| formula | space group | method | volume per atom [Å³ per atom] |
|---|---|---|---|
| K3OsO4(OH)2 | No. 11 | DFT (r2SCAN) | 14.5 |